Simulation summary

1. Ba2Cu2TeSF2 in P4mm: r2SCAN powder d_eff 4.18 pm/V, max. d_SHG (all polarizations parallel) 4.96 pm/V, Miller's rule coefficient Δ 0.043 pm/V
2. ordered PbZr0.5Ti0.5O3 in P4mm: r2SCAN powder d_eff 11.0 pm/V, max. d_SHG (all polarizations parallel) 12.9 pm/V, Miller's rule coefficient Δ 0.101 pm/V
3. TeSe3O in P1: r2SCAN powder d_eff 54.1 pm/V, max. d_SHG (all polarizations parallel) 97.9 pm/V, Miller's rule coefficient Δ 0.118 pm/V
4. Ca4GeS5 in I4: r2SCAN powder d_eff 11.2 pm/V, max. d_SHG (all polarizations parallel) 20.3 pm/V, Miller's rule coefficient Δ 0.110 pm/V